DFT results

tetragonal Ti2Ir5Rh in I4/mmm | DFT (PBEsol) | formation energy: -0.71 eV atom⁻¹
tetragonal TaMo2 in I4/mmm, point defect Mn_{Mo}, sublattice concentration 1/18 | HSE12s | DOS within ~0.4 eV of EF: 0.367 states/eV per atom
cubic Ba2FeNbO6 (barium ferroniobate) in Fm-3m | hybrid DFT (HSE06) (remark: not the ground state) | formation energy: -2.77 eV atom⁻¹
monoclinic ordered Sr0.2Ca0.8O in C2/m, point defect S_{O} (next to 4 Ca and 2 Sr), sublattice concentration 1/15 | r²SCAN+rVV10 | computed width of the largest electronic gap close to EF: 3.740 eV | computed ε(lowest unoccupied) − ε(highest occupied): 3.740 eV
Ti2MnSe3S3 in Cm | r²SCAN+rVV10 | DOS within ~0.4 eV of EF: 0.259 states/eV per atom | near-EF spin polarization: 28.87 % | maximum spin magnetic moment on a single atom: 3.178 Bohr magnetons | ΔH_mix relative to Ti2MnSe6 (C2/m) and Ti2MnS6 (C2/m): -8.961 meV/atom
BaSr3Zn2 in C2/m | PET-OMat-S (machine-learned potential) (remark: without LO-TO splitting) | highest Γ-point phonon frequency: 142 1/cm
trigonal KLiPdCl6 (11-20) in P312, 9.4 Å thick film | HISS | electron affinity χ: 7.17 eV
Mo6SnSe8 Chevrel phase, point defect V_{Mo} (q = 0), 30 atoms per supercell, pure elements as reference | hybrid DFT (HSE06) (remark: doubtful: it includes the strain energy of another functional's geometry) | E_form: 2.26 eV
tetragonal Mg5Hf3 (110) in P4/mmm, 6.6 Å thick film | WC | DOS within ~0.2 eV of EF: 0.967 states/eV per atom
monoclinic InGaTe3 in P21/c | r²SCAN+rVV10 | formation energy: -0.36 eV atom⁻¹
orthorhombic ordered CaNi2P0.5As1.5 in C222, point defect Sn_{As} (4-fold site), sublattice concentration 1/9 | vdW-DF2 | DOS within ~0.4 eV of EF: 0.666 states/eV per atom
double perovskite La2NiPtO6 (010), 11.3 Å thick film | HSE12s | computed band gap: 1.58 eV